Simulation summary

According to r²SCAN, a (001)-oriented surface of monoclinic Ti2VC2 [C2/m] (22.1 Å thick) has a mean distance to the nearest neighbour of 1.997 Å, a distance between the film's outermost nuclei of 20.78 Å and a shortest distance between two atoms of 1.807 Å. According to HSE, trigonal BaMo2O6 [P-31m] has a spin polarisation near the Fermi level of 99.97 % and a largest spin moment on one atom of 1.043 μB. According to PET-OMat-S (machine-learned potential), the Ga_Si defect in tetragonal Pt5AgSi [P4/mmm] (on 1 of 4 sublattice sites) has a substitution energy of 1.21 eV. At the HSE level, a (010)-oriented surface of orthorhombic Cs2LiSb [Cmcm] (21.8 Å thick) shows a surface energy of 0.40 J/m2. According to GGA-PBEsol, cubic CsKSiF6 [F-43m] (remark: doubtful) has a Poisson's ratio (Hill average) of 0.358, a transverse speed of sound in a polycrystal of 1.352 km/s and an elastic Debye temperature of 174.8 K. According to PET-OMat-S (machine-learned potential), monoclinic Au4In3Sb [Cm] (remark: doubtful: the cell and its end members may not have kept one structure) has an energy of mixing from AuSb and AuIn in the P21/m structure of 7.047 meV/atom. At the HSE level, a (110)-oriented surface of tetragonal Ti4Al5 [I4/mmm] (6.1 Å thick) (remark: doubtful: it includes the strain energy of another functional's geometry) shows a surface energy of 2.02 J/m2. At the r²SCAN level, the C_N defect (next to 1 Hf, 4 Nb and 1 Ti) in tetragonal HfTi2NbN4 [P4mm] (on 1 of 16 sublattice sites) shows a density of states within about 0.4 eV of the Fermi level of 0.398 states/eV per atom. According to LDA, the neutral Vac_Al defect in monoclinic Nb2Mo4IrAl [Pm] (32-site supercell) has a density of states within about 0.4 eV of the Fermi level of 1.019 states/eV per atom. According to r2SCAN+SOC, a (100)-oriented surface of orthorhombic YPd3Au4 [Immm] (9.9 Å thick) has a density of states within about 0.2 eV of the Fermi level of 0.357 states/eV per atom. According to GGA-PBEsol, the Cd_Cu defect in orthorhombic La2Cu2O5 [Pbam] (on 1 of 8 sublattice sites) has a density of states within about 0.4 eV of the Fermi level of 0.228 states/eV per atom. According to optB88-vdW, the (001) surface of FeSi2 [P4/mmm] (10.2 Å film) (remark: doubtful: it includes the strain energy of another functional's geometry) has a surface energy of 2.13 J/m2. According to r²SCAN, the Ti_Ta defect (6-fold site) in Ta4AlC3 MAX phase (doped with 4.17% titanium) has a density of states within about 0.4 eV of the Fermi level of 0.295 states/eV per atom. At the GGA-PBEsol level, the neutral Se_i defect in monoclinic Zn6S4SeTe [Cm] (36-site supercell) shows a theoretical widest gap near the Fermi level of 1.113 eV and a theoretical gap between filled and empty levels of 1.113 eV. At the PET-OMat-S (machine-learned potential) level, cubic TaCo2 [Fd-3m] shows a formation energy of -0.23 eV/atom. According to HSE, a film, in (001) orientation, of MgScNi (film thickness ~8 Å, plane indexed on the ordered lattice) has a work function of 3.64 eV. At the r2SCAN+rVV10 level, a (110)-oriented surface of tetragonal La2YNi [P4mm] (7.4 Å thick) shows a surface energy of 1.00 J/m2. At the HISS+SOC level, a (010)-oriented surface of orthorhombic AgSbSe [Pnma] (6.4 Å thick) shows an ionization energy of 5.53 eV. According to AM05, the neutral As_Al defect (next to 2 As and 2 Sb) in orthorhombic In4Al4As3Sb5 [Fmm2] (32-atom supercell, referenced to the pure elements) (remark: doubtful: it includes the strain energy of another functional's geometry) has a formation energy of 1.45 eV. At the v2-sregTM level, tetragonal In2BSb3 [I-4m2] shows a density of states within about 0.4 eV of the Fermi level of 0.147 states/eV per atom. At the mBEEF level, the neutral Vac_O defect in rhombohedral SnB2TiO6 [R-3] (40-atom supercell, referenced to the pure elements) (remark: doubtful: it includes the strain energy of another functional's geometry) shows a formation energy of 5.84 eV. According to r²SCAN, hexagonal TaFeB4 [P6/mmm] (remark: doubtful: the cells may be in different spin or electronic states, so their differences needn't come from the stated change) has a density of states within about 0.2 eV of the Fermi level of 0.319 states/eV per atom. At the r2SCAN-L level, a neutral Te vacancy (site 1 of 4) in CdZn5Te6 [R3] (24-atom cell) shows a theoretical widest gap near the Fermi level of 1.535 eV and a theoretical gap between filled and empty levels of 1.535 eV. At the r2SCAN+D3(BJ)-ATM level, the neutral Vac_In defect (12-fold site) in monoclinic Rh2In5 [C2/m] (28-site supercell) shows a density of states within about 0.4 eV of the Fermi level of 0.293 states/eV per atom. According to HSE, the Sb_Se defect (site 5 of 6) in a sheet of Pt2SSe3 (doped with 16.7% antimony) (remark: doubtful) has a work function of 6.01 eV. At the GGA-PBEsol level, tetragonal HfPd6In [P4/mmm] shows a volume of 15.6 Å³/atom. At the HSE level, a neutral H interstitial in A15 W3Si [Pm-3n] (32-atom cell, Si-rich) (remark: doubtful: it includes the strain energy of another functional's geometry) shows a formation energy of 1.43 eV. According to HISS, tetragonal RhCu4Al5 [P4/m] has a theoretical band gap of 0.00 eV. At the PBEsol+DMFT level, VWTaC3 [P3m1] shows a largest lasting moment of a d shell in the paramagnet of 0.204 μB and a largest instantaneous moment of a d shell of 1.773 μB. At the EAM (force field) level, tetragonal TaAl6 [I4/mmm] (remark: doubtful: it relaxed to a cell whose proportions differ from the given one's by over 8%; without LO-TO splitting) shows a highest zone-center phonon frequency of 279 cm-1. At the HISS level, a (100)-oriented surface of tetragonal MoCo3Ni4 [I4/mmm] (5.2 Å thick) shows a density of states within about 0.2 eV of the Fermi level of 0.184 states/eV per atom, a spin polarisation near the Fermi level of 40.19 % and a largest spin moment on one atom of 2.229 μB. At the HSE level, the Na_Sr defect (site 2 of 2) in orthorhombic Sr4RuGaO8 [Cmmm] (doped with 12.5% sodium) (remark: not the ground state) shows a theoretical widest gap near the Fermi level of 0.938 eV, a theoretical gap between filled and empty levels of 0.858 eV, a net spin moment of the cell of 5 μB and a largest spin moment on one atom of 1.787 μB.